{"compound": "V4Zn5", "space_group": "I4/mmm", "method": "rev-vdW-DF2", "d_min(V-V) [Å]": 2.515, "d_min(V-Zn) [Å]": 2.670, "d_min(Zn-Zn) [Å]": 2.557}
{"compound": "Σ13 (431)[-111] symmetric tilt grain boundary in bcc V", "method": "DFT-r2SCAN", "smallest distance between two V atoms [Å]": 2.25}